Calculated properties

Q: What does r2SCAN+rVV10 give for Sr<sub>6</sub>Pd<sub>2</sub>Cu (#12)?
A: The reflectance at 450 nm is 39 %, the reflectance at 550 nm is 55 %, the reflectance at 633 nm is 65 % and the reflectance at 650 nm is 66 %.